bare GaP(110), etch step (*F)(*PH)GaF2 → the surface without it + GaF3(g) (GaF3 leaving; once the site has reacted with 3 HF), 1.25 nm² cell by r2SCAN+rVV10 (remark: not checked against measurements; it's only for a move to another site; the saddle may be that of another motion) -> energy barrier 0.60 eV, reverse barrier height referenced to the adsorbed products 0.54 eV, maximum energy climb along the path through desorption, from any state to a later one 2.21 eV
B atom occupying an Ta site in amorphous Ta$_{50}$N$_{32}$O$_{18}$, averaged over sites by PBEsol on r2SCAN geometries (remark: not checked against measurements; a learned potential made the glass; only 2 sites gave a value; sites were chosen for an easy hop of the host's atom) -> barrier to jump into a neighbouring Ta vacancy 1.33 eV
a-In–Ga–Zn–O with cation ratio In:Ga:Zn = 2:1:3, O atom (bonded to 1 In, 1 Ga and 2 Zn at 1.89 to 2.20 Å), quenched sample no. 5, free of defects by LAK on r2SCAN geometries (remark: such values missed their lab check; a learned potential made the glass) -> nuclear quadrupole coupling constant C_Q of ¹⁷O 3.17 MHz
CHNH$_{2}$* → CHNH* + H* over the clean Al-terminated D023-ZrAl$_{3}$(110) surface by optB88-vdW//rev-vdW-DF2 (remark: the same calculation in rev-vdW-DF2 missed its lab check) -> E$_{TS}$ − E$_{IS}$, with the adsorbed reactant as initial state 0.99 eV